Computed values

Al2BInP4 (No. 160) by LDA -> V/N 19.0 Å³ per atom